Computed values

1. Ti₃Co₃Ni₂Al₂ (C2/m): PET-OMat-S (machine-learned potential) G_Hill 54.05 GPa, Young's modulus E in the Hill approximation 145.9 GPa, frequency of the highest optical mode at Γ in the computed cell 320.9 cm^-1, ν_VRH 0.349, longitudinal acoustic velocity (polycrystalline average) 6.037 km/s, aggregate shear-wave velocity VS 2.906 km/s